{"formula": "YIrSi3", "sg": "I4mm", "case": "r2SCAN structure", "xc": "r²SCAN + Boltzmann transport with a constant mean free path", "remark": "not checked against measurements", "transverse orbital magnetoresistance ratio averaged over three axes for field times mean free path of 100 T nm [%]": 0.89, "transverse orbital magnetoresistance ratio averaged over three axes for field times mean free path of 1000 T nm [%]": 29, "orbital Δρ/ρ (B ∥ I, three-axis average, Bℓ = 100 T nm) [%]": 0.29, "orbital Δρ/ρ (B ∥ I, three-axis average, Bℓ = 1000 T nm) [%]": 9.6}
{"formula": "hexagonal WC", "case": "relaxed using the r2SCAN functional", "xc": "LAK + Boltzmann transport with a constant mean free path", "remark": "not checked against measurements", "transverse orbital magnetoresistance ratio averaged over three axes for field times mean free path of 100 T nm [%]": 0.71, "transverse orbital magnetoresistance ratio averaged over three axes for field times mean free path of 1000 T nm [%]": 43, "orbital Δρ/ρ (B ∥ I, three-axis average, Bℓ = 100 T nm) [%]": 0.033, "orbital Δρ/ρ (B ∥ I, three-axis average, Bℓ = 1000 T nm) [%]": 0.85}
{"formula": "Ba2Bi3", "sg": "Immm", "case": "r2SCAN structure, axes a < b < c", "xc": "PBEsol + Boltzmann transport with a constant mean free path", "remark": "not checked against measurements; without dispersion, so weakly bound layers or chains may lie too far apart", "transverse orbital magnetoresistance ratio averaged over three axes for field times mean free path of 100 T nm [%]": 2.2, "transverse orbital magnetoresistance ratio averaged over three axes for field times mean free path of 1000 T nm [%]": 48, "orbital Δρ/ρ (B ∥ I, three-axis average, Bℓ = 100 T nm) [%]": 1.3, "orbital Δρ/ρ (B ∥ I, three-axis average, Bℓ = 1000 T nm) [%]": 20}
{"formula": "LuPtGe", "sg": "Pnma, No. 62", "case": "DFT-r2SCAN optimised structure, b_0 < a_0 < c_0", "xc": "PBEsol + Boltzmann transport with a constant mean free path", "remark": "not checked against measurements", "transverse orbital magnetoresistance ratio averaged over three axes for field times mean free path of 100 T nm [%]": 2.2, "transverse orbital magnetoresistance ratio averaged over three axes for field times mean free path of 1000 T nm [%]": 48, "orbital Δρ/ρ (B ∥ I, three-axis average, Bℓ = 100 T nm) [%]": 1.3, "orbital Δρ/ρ (B ∥ I, three-axis average, Bℓ = 1000 T nm) [%]": 24}
{"formula": "ThCr2Si2-type BaRu₂As₂", "sg": "I4/mmm, No. 139", "case": "relaxed using the r2SCAN functional", "xc": "r²SCAN + spin-orbit coupling + Boltzmann transport with a constant mean free path", "remark": "not checked against measurements", "transverse orbital magnetoresistance ratio averaged over three axes for field times mean free path of 100 T nm [%]": 0.39, "transverse orbital magnetoresistance ratio averaged over three axes for field times mean free path of 1000 T nm [%]": 25, "orbital Δρ/ρ (B ∥ I, three-axis average, Bℓ = 100 T nm) [%]": 0.12, "orbital Δρ/ρ (B ∥ I, three-axis average, Bℓ = 1000 T nm) [%]": 4.5}
{"formula": "LaRu₂As₂", "sg": "I4/mmm, No. 139", "case": "relaxed using the r2SCAN functional", "xc": "r²SCAN + Boltzmann transport with a constant mean free path", "remark": "not checked against measurements", "transverse orbital magnetoresistance ratio averaged over three axes for field times mean free path of 100 T nm [%]": 0.46, "transverse orbital magnetoresistance ratio averaged over three axes for field times mean free path of 1000 T nm [%]": 18, "orbital Δρ/ρ (B ∥ I, three-axis average, Bℓ = 100 T nm) [%]": 0.20, "orbital Δρ/ρ (B ∥ I, three-axis average, Bℓ = 1000 T nm) [%]": 10}
{"formula": "BaIrIn₂", "sg": "Cmcm, No. 63", "case": "r²SCAN meta-GGA geometry, axes labelled b, c, a from longest to shortest", "xc": "HSE06 + Boltzmann transport with a constant mean free path", "remark": "not checked against measurements", "transverse orbital magnetoresistance ratio averaged over three axes for field times mean free path of 100 T nm [%]": 2.7, "transverse orbital magnetoresistance ratio averaged over three axes for field times mean free path of 1000 T nm [%]": 61, "orbital Δρ/ρ (B ∥ I, three-axis average, Bℓ = 100 T nm) [%]": 1.0, "orbital Δρ/ρ (B ∥ I, three-axis average, Bℓ = 1000 T nm) [%]": 17}
{"formula": "Ti2Ni-type Hf₂Rh", "case": "relaxed using the r2SCAN functional", "xc": "r²SCAN + spin-orbit coupling + Boltzmann transport with a constant mean free path", "remark": "not checked against measurements", "transverse orbital magnetoresistance ratio averaged over three axes for field times mean free path of 100 T nm [%]": 2.2, "transverse orbital magnetoresistance ratio averaged over three axes for field times mean free path of 1000 T nm [%]": 43, "orbital Δρ/ρ (B ∥ I, three-axis average, Bℓ = 100 T nm) [%]": 0.45, "orbital Δρ/ρ (B ∥ I, three-axis average, Bℓ = 1000 T nm) [%]": 6.1}
{"formula": "ZrRe2", "sg": "P63/mmc", "case": "r2SCAN structure", "xc": "PBEsol + Boltzmann transport with a constant mean free path", "remark": "not checked against measurements", "transverse orbital magnetoresistance ratio averaged over three axes for field times mean free path of 100 T nm [%]": 1.1, "transverse orbital magnetoresistance ratio averaged over three axes for field times mean free path of 1000 T nm [%]": 34, "orbital Δρ/ρ (B ∥ I, three-axis average, Bℓ = 100 T nm) [%]": 0.35, "orbital Δρ/ρ (B ∥ I, three-axis average, Bℓ = 1000 T nm) [%]": 7.4}
{"formula": "In₂Bi", "sg": "P6₃/mmc, No. 194", "case": "relaxed using the r2SCAN functional", "xc": "r²SCAN + Boltzmann transport with a constant mean free path", "remark": "not checked against measurements; without dispersion, so weakly bound layers or chains may lie too far apart", "transverse orbital magnetoresistance ratio averaged over three axes for field times mean free path of 100 T nm [%]": 4.1, "transverse orbital magnetoresistance ratio averaged over three axes for field times mean free path of 1000 T nm [%]": 74, "orbital Δρ/ρ (B ∥ I, three-axis average, Bℓ = 100 T nm) [%]": 1.5, "orbital Δρ/ρ (B ∥ I, three-axis average, Bℓ = 1000 T nm) [%]": 23}
{"formula": "BaPdSi₃", "sg": "I4mm, No. 107", "case": "relaxed using the r2SCAN functional", "xc": "LAK + Boltzmann transport with a constant mean free path", "remark": "not checked against measurements", "transverse orbital magnetoresistance ratio averaged over three axes for field times mean free path of 100 T nm [%]": 1.2, "transverse orbital magnetoresistance ratio averaged over three axes for field times mean free path of 1000 T nm [%]": 35, "orbital Δρ/ρ (B ∥ I, three-axis average, Bℓ = 100 T nm) [%]": 0.61, "orbital Δρ/ρ (B ∥ I, three-axis average, Bℓ = 1000 T nm) [%]": 14}
{"formula": "LiRuGa₂", "sg": "Fm3̄m, No. 225", "case": "relaxed using the r2SCAN functional", "xc": "LAK + Boltzmann transport with a constant mean free path", "remark": "not checked against measurements", "transverse orbital magnetoresistance ratio averaged over three axes for field times mean free path of 100 T nm [%]": 0.40, "transverse orbital magnetoresistance ratio averaged over three axes for field times mean free path of 1000 T nm [%]": 16, "orbital Δρ/ρ (B ∥ I, three-axis average, Bℓ = 100 T nm) [%]": 0.22, "orbital Δρ/ρ (B ∥ I, three-axis average, Bℓ = 1000 T nm) [%]": 7.5}
{"formula": "LiPt₇", "sg": "Fm3̄m, No. 225", "case": "relaxed using the r2SCAN functional", "xc": "r²SCAN + Boltzmann transport with a constant mean free path", "remark": "not checked against measurements", "transverse orbital magnetoresistance ratio averaged over three axes for field times mean free path of 100 T nm [%]": 4.4, "transverse orbital magnetoresistance ratio averaged over three axes for field times mean free path of 1000 T nm [%]": 66, "orbital Δρ/ρ (B ∥ I, three-axis average, Bℓ = 100 T nm) [%]": 3.1, "orbital Δρ/ρ (B ∥ I, three-axis average, Bℓ = 1000 T nm) [%]": 43}
{"formula": "LaRu₂P₂", "sg": "I4/mmm, No. 139", "case": "relaxed using the r2SCAN functional", "xc": "LAK + Boltzmann transport with a constant mean free path", "remark": "not checked against measurements", "transverse orbital magnetoresistance ratio averaged over three axes for field times mean free path of 100 T nm [%]": 0.34, "transverse orbital magnetoresistance ratio averaged over three axes for field times mean free path of 1000 T nm [%]": 15, "orbital Δρ/ρ (B ∥ I, three-axis average, Bℓ = 100 T nm) [%]": 0.15, "orbital Δρ/ρ (B ∥ I, three-axis average, Bℓ = 1000 T nm) [%]": 7.6}
{"formula": "BaIr₂B₂", "sg": "I4/mmm, No. 139", "case": "relaxed using the r2SCAN functional", "xc": "PBEsol + Boltzmann transport with a constant mean free path", "remark": "not checked against measurements", "transverse orbital magnetoresistance ratio averaged over three axes for field times mean free path of 100 T nm [%]": 1.4, "transverse orbital magnetoresistance ratio averaged over three axes for field times mean free path of 1000 T nm [%]": 50, "orbital Δρ/ρ (B ∥ I, three-axis average, Bℓ = 100 T nm) [%]": 0.41, "orbital Δρ/ρ (B ∥ I, three-axis average, Bℓ = 1000 T nm) [%]": 10}
{"formula": "δ-AuSn", "sg": "P63/mmc", "case": "r2SCAN structure", "xc": "r²SCAN + spin-orbit coupling + Boltzmann transport with a constant mean free path", "remark": "not checked against measurements", "transverse orbital magnetoresistance ratio averaged over three axes for field times mean free path of 100 T nm [%]": 1.1, "transverse orbital magnetoresistance ratio averaged over three axes for field times mean free path of 1000 T nm [%]": 36, "orbital Δρ/ρ (B ∥ I, three-axis average, Bℓ = 100 T nm) [%]": 0.38, "orbital Δρ/ρ (B ∥ I, three-axis average, Bℓ = 1000 T nm) [%]": 13}
{"formula": "RbCu4Se3", "sg": "P4/mmm", "case": "r2SCAN structure", "xc": "LAK + Boltzmann transport with a constant mean free path", "remark": "not checked against measurements", "transverse orbital magnetoresistance ratio averaged over three axes for field times mean free path of 100 T nm [%]": 0.75, "transverse orbital magnetoresistance ratio averaged over three axes for field times mean free path of 1000 T nm [%]": 32, "orbital Δρ/ρ (B ∥ I, three-axis average, Bℓ = 100 T nm) [%]": 0.22, "orbital Δρ/ρ (B ∥ I, three-axis average, Bℓ = 1000 T nm) [%]": 3.0}
{"formula": "YZnGa", "sg": "P6₃/mmc, No. 194", "case": "relaxed using the r2SCAN functional", "xc": "r²SCAN + Boltzmann transport with a constant mean free path", "remark": "not checked against measurements", "transverse orbital magnetoresistance ratio averaged over three axes for field times mean free path of 100 T nm [%]": 1.9, "transverse orbital magnetoresistance ratio averaged over three axes for field times mean free path of 1000 T nm [%]": 52, "orbital Δρ/ρ (B ∥ I, three-axis average, Bℓ = 100 T nm) [%]": 0.61, "orbital Δρ/ρ (B ∥ I, three-axis average, Bℓ = 1000 T nm) [%]": 11}
{"formula": "B82-Zr₂Al", "case": "relaxed using the r2SCAN functional", "xc": "LAK + Boltzmann transport with a constant mean free path", "remark": "not checked against measurements", "transverse orbital magnetoresistance ratio averaged over three axes for field times mean free path of 100 T nm [%]": 0.85, "transverse orbital magnetoresistance ratio averaged over three axes for field times mean free path of 1000 T nm [%]": 31, "orbital Δρ/ρ (B ∥ I, three-axis average, Bℓ = 100 T nm) [%]": 0.25, "orbital Δρ/ρ (B ∥ I, three-axis average, Bℓ = 1000 T nm) [%]": 8.2}
{"formula": "LuPtSi", "sg": "Pnma", "case": "r2SCAN structure, axes b < a < c", "xc": "PBEsol + Boltzmann transport with a constant mean free path", "remark": "not checked against measurements", "transverse orbital magnetoresistance ratio averaged over three axes for field times mean free path of 100 T nm [%]": 2.4, "transverse orbital magnetoresistance ratio averaged over three axes for field times mean free path of 1000 T nm [%]": 52, "orbital Δρ/ρ (B ∥ I, three-axis average, Bℓ = 100 T nm) [%]": 1.5, "orbital Δρ/ρ (B ∥ I, three-axis average, Bℓ = 1000 T nm) [%]": 27}
{"formula": "ScRhGe", "sg": "Pnma, No. 62", "case": "DFT-r2SCAN optimised structure, b_0 < a_0 < c_0", "xc": "PBEsol + Boltzmann transport with a constant mean free path", "remark": "not checked against measurements", "transverse orbital magnetoresistance ratio averaged over three axes for field times mean free path of 100 T nm [%]": 0.77, "transverse orbital magnetoresistance ratio averaged over three axes for field times mean free path of 1000 T nm [%]": 26, "orbital Δρ/ρ (B ∥ I, three-axis average, Bℓ = 100 T nm) [%]": 0.39, "orbital Δρ/ρ (B ∥ I, three-axis average, Bℓ = 1000 T nm) [%]": 11}
{"formula": "LaPtGa", "sg": "Pnma, No. 62", "case": "DFT-r2SCAN optimised structure, b_0 < a_0 < c_0", "xc": "HSE06 + Boltzmann transport with a constant mean free path", "remark": "not checked against measurements", "transverse orbital magnetoresistance ratio averaged over three axes for field times mean free path of 100 T nm [%]": 3.1, "transverse orbital magnetoresistance ratio averaged over three axes for field times mean free path of 1000 T nm [%]": 72, "orbital Δρ/ρ (B ∥ I, three-axis average, Bℓ = 100 T nm) [%]": 2.0, "orbital Δρ/ρ (B ∥ I, three-axis average, Bℓ = 1000 T nm) [%]": 33}
{"formula": "Nb₅Sb₄", "sg": "I4/m, No. 87", "case": "relaxed using the r2SCAN functional", "xc": "r²SCAN + spin-orbit coupling + Boltzmann transport with a constant mean free path", "remark": "not checked against measurements", "transverse orbital magnetoresistance ratio averaged over three axes for field times mean free path of 100 T nm [%]": 3.2, "transverse orbital magnetoresistance ratio averaged over three axes for field times mean free path of 1000 T nm [%]": 91, "orbital Δρ/ρ (B ∥ I, three-axis average, Bℓ = 100 T nm) [%]": 2.6, "orbital Δρ/ρ (B ∥ I, three-axis average, Bℓ = 1000 T nm) [%]": 58}
{"formula": "cubic SnP", "case": "relaxed using the r2SCAN functional", "xc": "LAK + Boltzmann transport with a constant mean free path", "remark": "not checked against measurements", "transverse orbital magnetoresistance ratio averaged over three axes for field times mean free path of 100 T nm [%]": 0.15, "transverse orbital magnetoresistance ratio averaged over three axes for field times mean free path of 1000 T nm [%]": 6.8, "orbital Δρ/ρ (B ∥ I, three-axis average, Bℓ = 100 T nm) [%]": 0.038, "orbital Δρ/ρ (B ∥ I, three-axis average, Bℓ = 1000 T nm) [%]": 2.5}